ZnO:Se (P63mc, [Se] = 2.6×10²¹ cm⁻³, 6.25% of O sites), neutral dopants in a periodic supercell, undoped r2SCAN lattice parameters, without SOC
functional: TASK on r²SCAN geometries
remark: not checked against measurements; the valence band edge is ill-defined
calculated mean energy of the Se p level in the gap (above the valence band edge): 0.24 eV
calculated bottom of the Se p level in the gap (above the valence band edge): -0.13 eV
calculated top of the Se p level in the gap (above the valence band edge): 0.64 eV
occupied fraction of the Se p-like level inside the energy gap: 100 %
share on Se of the Se p level in the gap: 29 %

tetragonal SnO2 (P42/mnm) with 2.08% of the O atoms replaced by Se (1.1×10²¹ cm⁻³), periodic array of neutral dopants, at the undoped r2SCAN lattice, site symmetry m, no spin-orbit coupling
functional: r2SCAN
remark: not checked against measurements; another form is close in energy, and other methods may prefer it
calculated mean energy of the Se p level in the gap (above the valence band edge): 0.64 eV
calculated bottom of the Se p level in the gap (above the valence band edge): 0.61 eV
calculated top of the Se p level in the gap (above the valence band edge): 0.67 eV
occupied fraction of the Se p-like level inside the energy gap: 100 %
share on Se of the Se p level in the gap: 44 %